Calculated properties

formula  symmetry  case  functional  remark  result
Er2HfS5  Pnma  electron self-trapping  r²SCAN  no self-trapped carrier was found  self-trapping energy E_ST 0.00 eV
Ga2TeS2  I41md  self-trapped electron  r²SCAN+rVV10  -  self-trapping energy E_ST 0.01 eV; E_c − E_t 0.82 eV; strain energy of the distorted lattice 0.81 eV; hopping barrier 0.01 eV
CaGa2As2  R-3m  electron self-trapping  r²SCAN  no self-trapped carrier was found  self-trapping energy E_ST 0.00 eV
In(SeO3)(OH)  P-1  self-trapped hole (STH)  r²SCAN  -  self-trapping energy E_ST 0.75 eV; energy level above the valence band maximum 1.92 eV; strain energy of the distorted lattice 1.17 eV; hopping barrier 0.36 eV
Sr6Sc2Al4O15  C2  self-trapped hole (STH)  r²SCAN  -  self-trapping energy E_ST 0.85 eV; energy level above the valence band maximum 2.12 eV; strain energy of the distorted lattice 1.27 eV; hopping barrier 0.17 eV
Ca2LaNbO6  Pc  electron self-trapping  r²SCAN  -  self-trapping energy E_ST 0.62 eV; E_c − E_t 1.63 eV; strain energy of the distorted lattice 1.01 eV; hopping barrier 0.29 eV
SrB2S4  P21/c  self-trapped hole  r²SCAN  -  self-trapping energy E_ST 0.11 eV; energy level above the valence band maximum 0.48 eV; strain energy of the distorted lattice 0.37 eV
BaTaF7  Pa-3  electron self-trapping  r²SCAN  -  self-trapping energy E_ST 1.36 eV; E_c − E_t 2.78 eV; strain energy of the distorted lattice 1.42 eV; hopping barrier 0.39 eV
half-Heusler VRuSb  F-43m  self-trapped electron  r²SCAN  no self-trapped carrier was found  self-trapping energy E_ST 0.00 eV
Na2Ge3P3  C2/m  electron self-trapping  r²SCAN  no self-trapped carrier was found  self-trapping energy E_ST 0.00 eV
C11H10O3  P21  self-trapped hole  r²SCAN+rVV10  no self-trapped carrier was found  self-trapping energy E_ST 0.00 eV
AcScF6  R-3  electron self-trapping  r²SCAN  -  self-trapping energy E_ST 1.68 eV; E_c − E_t 3.64 eV; strain energy of the distorted lattice 1.96 eV
ordered Ga0.2Al0.8Sb  Imm2  self-trapped hole (STH)  r²SCAN+rVV10  no self-trapped carrier was found  self-trapping energy E_ST 0.00 eV
LiNbO3-type ZnTiO3  R3c  self-trapped electron  r²SCAN  -  self-trapping energy E_ST 0.46 eV; E_c − E_t 1.22 eV; strain energy of the distorted lattice 0.76 eV; hopping barrier 0.10 eV
ordered W0.5Mo0.5S2  Amm2  self-trapped hole (STH)  r²SCAN+rVV10  no self-trapped carrier was found  self-trapping energy E_ST 0.00 eV
δ-tungstia  -  electron self-trapping  r²SCAN  no self-trapped carrier was found  self-trapping energy E_ST 0.00 eV
SrTiO3  P4mm  self-trapped electron  r²SCAN  By its imaginary polar vibration the perfect crystal would distort at 0 K, and these numbers are for the undistorted form; no self-trapped carrier was found  self-trapping energy E_ST 0.00 eV
monoclinic ZrO2  P21/c  self-trapped electron  r²SCAN  -  self-trapping energy E_ST 0.09 eV; E_c − E_t 0.66 eV; strain energy of the distorted lattice 0.57 eV
perovskite calcium zirconium sulfide  -  electron self-trapping  r²SCAN  no self-trapped carrier was found  self-trapping energy E_ST 0.00 eV
AgZn2AlTe4  I-42m  self-trapped hole  r²SCAN+rVV10  no self-trapped carrier was found  self-trapping energy E_ST 0.00 eV
Sr2Sc2(B2O5)(BO3)2  P-1  self-trapped electron  r²SCAN  -  self-trapping energy E_ST 1.02 eV; E_c − E_t 2.25 eV; strain energy of the distorted lattice 1.23 eV
RbIn5S8  C2/m  self-trapped hole  r²SCAN  -  self-trapping energy E_ST 0.22 eV; energy level above the valence band maximum 1.04 eV; strain energy of the distorted lattice 0.82 eV; hopping barrier 0.10 eV
apatite-type strontium vanadate fluoride  -  electron self-trapping  r²SCAN  -  self-trapping energy E_ST 0.96 eV; E_c − E_t 2.05 eV; strain energy of the distorted lattice 1.09 eV; hopping barrier 0.41 eV
MgAu2F8  P2_1/c  electron self-trapping  r²SCAN  -  self-trapping energy E_ST 0.97 eV; E_c − E_t 2.06 eV; strain energy of the distorted lattice 1.09 eV; hopping barrier 0.43 eV